Computed values

When trigonal NaSbTe2(11-20) [P3m1] (film thickness 13.0 Å) is calculated with DFT-PBEsol (remark: doubtful: the cells may differ in a second way, such as a distortion that only some of them made, so their differences needn't come from the stated change), the ionization potential is 5.10 eV.
We ran DFT-PBE on rhombohedral AlInNSb(11-20) [R3m] (film thickness 3.9 Å) and found that its ionization potential is 5.17 eV.
We ran MS2 on zinc blende AlP(110) [F-43m] (film thickness 7.8 Å) and found that its ionization potential is 6.10 eV.
We ran DFT-PBE on tetragonal MgO(100) [P42/mnm] (film thickness 11.1 Å) and found that its ionization potential is 5.48 eV. Experiment gives MgO (rock-salt, Fm-3m) an ionisation energy of 6.7 eV ((100) face).